First-principles data

Cd₃STe₃Zn [R3m] was studied in Stillinger-Weber (force field), where its bulk modulus equals 50 GPa.